Simulation summary

Calculations on the band of the symmetric N-C stretch of CH3 bonded to N (one mode per cell) at the reacting site after the step SiMe3(NMe2) → SiMe3* + NMe2* on bare InAs(110) (cell covering 1.6 square nanometres) with r2SCAN+rVV10 (remark: the product may have lower forms) yield an average interatomic distance in the bonds that stretch of 1.445 Å and a Cartesian force constant of the bonded pair projected onto the bond axis of 20.9 eV/Å².
With DFT (LDA), we obtain for polar orthorhombic (Pca21) Hf0.75Zr0.25O2 with La on 12.5% of the cation sites and compensating vacancies on 3.12% of the O sites (mechanically free, single SQS configuration Hf21Zr7La4O62, uniform polarization flip, spacer layers turn polar and polar layers turn into spacers) (remark: not checked against measurements) a ferroelectric switching energy barrier of 96.0 meV per formula unit, an energy offset of the reversed-polarization state from the starting state, without dopant migration of 89.8 meV per formula unit and a c-axis spontaneous polarization, half the polarization change on switching of 42.2 μC cm⁻².
With DFT-r2SCAN, we obtain for an Al dopant on a Hf site adjacent to an Al dopant on a Hf site in monoclinic HfO2 [P2_1/c, #14] (spin state with total moment 1 μB for defect charge -1 and 0 μB for defect charge -2, metastable form of the defect at charge -2) (remark: one charge is never the lowest (negative U); the host also self-traps holes; from an extrapolated curve; such barriers missed their lab check, and real ones can be far lower) a classical barrier to hole trapping by the defect in charge state -2, from configuration-coordinate curves of 0.05 eV and a hole capture barrier from Marcus theory (initial charge state -2) of 0.09 eV.
Calculations on a Ge dangling bond (backed by two Ge and one O) with added O near the interface of GeO2 on Ge(001) (0.8 Å from interface 1 on the Ge side) with DFT-r2SCAN (remark: one site in one model; the site was built around H, so may be tight; a lower structure may be missing; the passivant also bonds to other atoms; includes a wider rearrangement of the stack; not checked against measurements) yield a binding energy with respect to atomic O (positive = exothermic binding), q = +1 → +1 of 5.28 eV and a binding energy with respect to atomic O (positive = exothermic binding), q = 0 → 0 of 4.93 eV.
With r2SCAN on HSE06 geometries, we obtain for a Ge dopant on a Hf site in zircon-type HfSiO4 (charge +1, spin 1/2, about C1 symmetry, nucleus: Hf with 8 O at 2.06 to 2.37 Å, 2.16 Å from the atom with the most spin) an atomic spin population (Voronoi partitioning) of -0.011 electrons.
Calculations on SiH2Cl2(ads) on TiSi2(111) (C54 phase, Si-terminated, precovered with CH3CH(CH3)O at 4.4 × 10¹⁴ cm⁻²) (1.36 nm² of surface per periodic cell) with r2SCAN+rVV10//rev-vdW-DF2 (remark: the same calculation in rev-vdW-DF2 missed its lab check on clean surfaces; the surface itself rearranges; the layer rearranges into a lower form than its reference; an adsorbed state may be short-lived; the search may have missed a lower arrangement of the layer) yield an adsorption energy ΔE_ads (exothermic negative) of -0.26 eV.
With r2SCAN+rVV10, we obtain for a substrate-free ZrO2 film 6 cation layers thick, cut parallel to the (110) plane of the tetragonal P42/nmc crystal (indexed with a = 3.6 Å, b = 3.6 Å, c = 5.2 Å, coverage of 2 HF per 26 Å² on each surface) (remark: not checked against measurements; it may have no barrier to the lower form; sensitive to the arrangement of H; only metastable) a magnitude of the vacuum potential step across the slab of 0.00 eV.
With DFT-PBEsol, we obtain for a single Ag adatom on Ir(100) (remark: the same calculation in r2SCAN+rVV10 missed its lab check on metal adatoms) an atomic adsorption energy with respect to the isolated atom (negative means binding) of -3.446 eV.
With rev-vdW-DF2, we obtain for an ordered monolayer of the amine C12H27N (R-NH2 → RNH2*, R = dodecyl) on bare rutile SnO2(110) (3.11 molecules per nm², 2 per cell) (remark: this kind of calculation missed its lab check; sensitive to the slab's thickness; such changes were mostly too negative) a coating-induced vacuum level shift without band bending of -2.45 eV.
Calculations on an Ir dopant on an Al site in α-AlF3 with DFT-HSE06 (remark: this charge state isn't settled) yield a closest iridium–fluorine distance, charge state +2 of 1.85 Å, an off-center displacement of Ir (charge state +2) of 0.01 Å, a closest iridium–fluorine distance, charge state +1 of 1.92 Å, an off-center displacement of Ir (charge state +1) of 0.00 Å, a closest iridium–fluorine distance, charge state 0 of 1.97 Å and an off-center displacement of Ir (charge state 0) of 0.00 Å.
With G0W0@ωB97X-D3(BJ)//ωB97X-D3(BJ), we obtain for gaseous AlH2Cl (name: chlorodihydridoaluminium) (remark: not checked against measurements) an ionisation energy of occupied level 2, counted from the highest, degenerate levels grouped of 12.4 eV, an ionisation energy of occupied level 3, counted from the highest, degenerate levels grouped of 12.8 eV, an ionisation energy of occupied level 4, counted from the highest, degenerate levels grouped of 15.4 eV and an ionisation energy of occupied level 5, counted from the highest, degenerate levels grouped of 25.0 eV.
Calculations on a 2-atom Sn cluster on monolayer WS2 (lowest form found, unreacted with the surface) with HSE06+D3(BJ)//r2SCAN+rVV10 (remark: the same calculation in r2SCAN+rVV10 missed its lab check) yield a cluster binding energy per atom vs. separated adatoms on the surface (positive = bound) of 0.85 eV, an E_(N−1) + E_1 − E_N (adsorbed clusters and isolated adatom) of 1.69 eV and a binding energy per atom relative to free atoms (positive = bound) of 2.05 eV.
Calculations on the band of the bend of CH bonded to two C and Ru (mixed with the C-C stretch of CH bonded to two C and Ru; the 4th highest in wavenumber of 5 such; one mode per cell) at the reacting site before the step O-Ru(C5H5)* + H2O → O-Ru(OH)* + CpH (earlier: RuCp2 binds at O-H and loses Cp as CpH) on hydroxylated α-cristobalite SiO2(101) (single silanols, 4.9 OH/nm²) (cell covering 1.6 square nanometres) with rev-vdW-DF2 (remark: not checked against measurements) yield a surface-normal component of the infrared intensity per cell of 0.4 km/mol.
With LAK ΔSCF on r2SCAN geometries, we obtain for an In atom (with a share of the trapped electrons; neighbours O at 2.08, 2.12, 2.17 and 2.59 Å; nearest metal In at 3.03 Å; 1.7 Å from the defect) at an O vacancy (charge 0; the missing O was bonded to 2 In, 1 Ga and 1 Zn; nearest metals In at 1.7 Å, In at 1.9 Å, Zn at 2.6 Å, Ga at 3.2 Å and Ga at 3.3 Å) in amorphous indium gallium zinc oxide with an atomic ratio of In:Ga:Zn = 5:1:3 (remark: not checked against measurements; a learned potential made the glass) an In 3d core-level binding energy shift relative to the In average in the defect-free film of -0.29 eV.
Calculations on vacancy-assisted Pt migration in cubic ZrC [Fm-3m, #225] (on the C sublattice, in a pair with one C vacancy) with RPBE on r2SCAN geometries (remark: the same calculation in r2SCAN missed its lab check) yield a Q at fixed vacancy concentration of 2.92 eV.
With r2SCAN on r2SCAN+rVV10 geometries, we obtain for the reaction Te-O + NH3 → Te-NH2 + H-O of one molecule with one Te-O bond in TeO2 in non-crystalline form (at one 1.84 Å bond picked for a low transition state, with the attacked Te bonded to 4 O, and the leaving O to 1 Te) (remark: not checked against measurements; a learned potential made the glass) an energy of the pre-reaction complex relative to the gas-phase molecule and the bare glass of 0.41 eV.
With harmonic transition-state theory on r2SCAN+rVV10//rev-vdW-DF2, we obtain for dissociation of adsorbed SiH3N(CH3)2 into SiH2N(CH3)2* and H* on Si-terminated CoSi2(111) bearing 6.3 CH2CHCH2 per nm² (1.12 nm² of surface per periodic cell) (remark: the same calculation in rev-vdW-DF2 missed its lab check on clean surfaces' barriers; the surface itself rearranges; the search may have missed a lower arrangement of the layer; no saddle, and the path may rise further; may be too fast, as any rise to the separated fragments isn't counted) a log10 of the forward rate constant in s⁻¹ at 200 °C of -9.8, a log10 of the forward rate constant in s⁻¹ at 300 °C of -6.2, a log10 of the forward rate constant in s⁻¹ at 400 °C of -3.7 and a log10 of the reactive uptake coefficient at 300 °C, excluding site blocking by the layer of -19.4.
Calculations on Ba on In's site in InAl3P4 [P-43m] (an ordered alloy, with the pure elements as reservoirs) with DFT-HSE06 (remark: not checked against measurements) yield an E_form (E_F at midgap) of 1.74 eV, a ground-state defect charge for E_F − E_V = E_g/2 of -1 e, a defect formation energy of the +1 charge state for E_F at the valence band edge of 1.18 eV, a defect formation energy of the 0 charge state for E_F at the valence band edge of 1.96 eV and a defect formation energy of the -1 charge state for E_F at the valence band edge of 2.94 eV.
With LAK on r2SCAN geometries, we obtain for an O atom (bonded to 2 In and 1 Ga; 3.14 Å from the defect) at interstitial H (charge +1; as a hydroxyl; nearest metals In at 2.5 Å, In at 2.7 Å, In at 2.8 Å, Zn at 2.9 Å and Zn at 3.1 Å) in amorphous In-Ga-Zn oxide (In:Ga:Zn = 2:1:3) (remark: such values missed their lab check; a learned potential made the glass) a NQCC C_Q for ¹⁷O of 5.05 MHz.
With r2SCAN molecular dynamics, we obtain for the recoil ejection of Ti from the surface of TiN(100) after 8.4 per nm² N-to-2 O replacements on the bare surface (one trajectory with 15.6 eV imparted along the outward normal to Ti lying 0.61 Å below the uppermost atom and held to the surface by 4 Ti-O bonds, 0.71 nm² surface cell at 0 K) an out-of-plane kinetic energy of the titanium atom at 6.96 fs of 13.65 eV, an out-of-plane kinetic energy of the titanium atom at 14.36 fs of 12.52 eV, an out-of-plane kinetic energy of the titanium atom at 20.84 fs of 10.87 eV, an out-of-plane kinetic energy of the titanium atom at 29.42 fs of 8.26 eV, an out-of-plane kinetic energy of the titanium atom at 39.54 fs of 5.63 eV and an out-of-plane kinetic energy of the titanium atom at 49.66 fs of 4.03 eV.
With r2SCAN+rVV10//rev-vdW-DF2, we obtain for MoO2Cl2* → MoO2Cl* + Cl* on Si-terminated Mo3Si(110) with 8.9 Si/nm² preadsorbed (1.35 nm² of surface per periodic cell) (remark: the same calculation in rev-vdW-DF2 missed its lab check on clean surfaces' barriers; no saddle, as the path falls straight to the products) an apparent activation energy along the proposed path, relative to the reactant in the gas phase of -2.86 eV.
Calculations on interstitial As in rhombohedral LaAlO3 (in the energetically most favorable arrangement on its migration route) with DFT-r2SCAN (remark: rough, as the host's stress is far from linear; depends on the cell's size; a rival form or path lies close; not checked against measurements) yield a relaxation volume (charge state -1, electron reservoir at the VBM) of 34.1 Å^3 and a relaxation volume in charge state -1 with the Fermi level at the conduction band minimum of 35.0 Å^3.
Calculations on Al(CH3)2Cl* dissociation to Al(CH3)Cl* + CH3* on Ir-precovered IrAl(110) (Al/Ir termination, 15.6 Ir adatoms nm⁻²) (1.02 nm² of surface per periodic cell) with harmonic transition-state theory on optB88-vdW//rev-vdW-DF2 (remark: the same calculation in rev-vdW-DF2 missed its lab check on clean surfaces' barriers; may be too fast, as any rise to the separated fragments isn't counted; further bonds break past the saddle) yield a log10 of the reaction probability per gas-surface collision at 300 °C of 0.0.
With PBEsol + transition-state theory with r2SCAN vibrations, we obtain for the Hf self-interstitial in tetragonal Al3Hf [I4/mmm, #139] (Strukturbericht D0_22) (remark: the same calculation in r2SCAN missed its lab check on diffusion in compounds; its lowest form is Hf on Al's site plus Al interstitial; a lower path may exist) a log10 of the basal-plane defect diffusion coefficient in cm²/s at 300 °C of -16.6.
Calculations on gaseous CH3OO (name: methylperoxyl radical) with binary-encounter-Bethe (BEB) theory on G0W0 levels//ωB97X-D3(BJ) (remark: not checked against measurements) yield an electron energy at the ionization cross section maximum of 92 eV.
Calculations on outward B diffusion at NiSi2(111) (Si-terminated) (2.0 at./nm² of B, subsurface-to-surface migration between the most stable sites, starting depth up to 2.58 Å) with RPBE + harmonic transition-state theory on rescaled rev-vdW-DF2 geometries and vibrations (remark: not checked against measurements; a host atom moved far off its site; metastable, as a structure with a displaced host atom lies lower; a lower route may have been missed; a lower minimum on the inner side makes the barrier from there higher; rough, as the saddle is mainly a motion of other atoms; the saddle leads to a state with a displaced host atom) yield a log₁₀[k(200 °C)/s⁻¹] of 9.9, a log₁₀[k(300 °C)/s⁻¹] of 10.4 and a log₁₀[k(400 °C)/s⁻¹] of 10.8.
Calculations on gaseous (CF3)2C=CH2 (name: hexafluoroisobutene) with G0W0@ωB97X-D3(BJ)//ωB97X-D3(BJ) (remark: not checked against measurements) yield an ionisation energy of occupied level 17, counted from the highest, degenerate levels grouped of 27.3 eV, an ionisation energy of occupied level 18, counted from the highest, degenerate levels grouped of 38.3 eV and an ionisation energy of occupied level 19, counted from the highest, degenerate levels grouped of 41.3 eV.
Calculations on CH3CH2I on the (0001) surface of ruthenium precovered with 4.9 iodine atoms per nm² (1.02 nm² of surface per periodic cell) with optB88-vdW//rev-vdW-DF2 (remark: the same calculation in rev-vdW-DF2 missed its lab check on clean surfaces) yield an adsorption energy ΔE_ads (exothermic negative) of -0.76 eV and a change in adsorption energy relative to the clean surface (positive = weaker binding) of 0.63 eV.
Calculations on an O atom (bonded to 1 In and 2 Ga; 2.77 Å from the defect) at an O vacancy (charge 0; the missing O was bonded to 2 In and 2 Ga; nearest metals Ga at 1.6 Å, In at 2.0 Å, In at 2.2 Å, Ga at 2.2 Å and Zn at 3.5 Å) in amorphous indium gallium zinc oxide with an atomic ratio of In:Ga:Zn = 2:3:1 with DFT-r2SCAN (remark: not checked against measurements; a learned potential made the glass; with the core hole its sign may differ) yield an initial-state O 1s core-level shift (CLS) from the mean O binding energy in the defect-free film of -0.29 eV and an initial-state contribution to the O 1s binding energy shift, referenced to the same atom with no defect present of 0.24 eV.
With r2SCAN+rVV10, we obtain for an MFM capacitor at 0 V (ferroelectric: Pca21 Hf0.5Zr0.5O2 (111), both electrodes: Rh (111)) (6 cation planes thick, ordered alloy, fcc Rh strained to fit the film, abrupt single-domain model, polarization counted from cubic fluorite, polarized from bottom to top, with one O vacancy just under cation plane 3 from the bottom (by its place in the cubic fluorite), on a site that is threefold in the bulk, one per 45 Å², neutral cell) (remark: not checked against measurements; the defect may be spread over several sites) a number of electrons accepted from the defect by the atoms of the bottom electrode itself, from Bader charge analysis of 0.80 and a ΔN_e (Bader, defect to top electrode's own atoms) of 0.06.
With r2SCAN+rVV10, we obtain for the (10-10) surface of GaN, capped with one OH per top-layer Ga and one H per top-layer N, in which 6.1 OH per nm² have been replaced by F (simulation cell with a 0.99 nm² cross-section parallel to the surface) a valence-band maximum (VBM) of the upper half-slab on the absolute vacuum scale of -8.05 eV and an E_CBM − E_vac for the slab's top half of -5.13 eV.
Calculations on an In atom (bonded to 4 O; 2.56 Å from the defect) at interstitial H (charge +1; as a hydroxyl; nearest metals Zn at 2.4 Å, Ga at 2.5 Å, In at 2.6 Å, In at 2.8 Å and In at 2.9 Å) in amorphous In-Ga-Zn oxide (In:Ga:Zn = 4:1:1) with HSE06 on r2SCAN geometries (remark: such values missed their lab check, which had only other elements; a learned potential made the glass) yield a ¹¹⁵In NQCC (C_Q) of -284 MHz.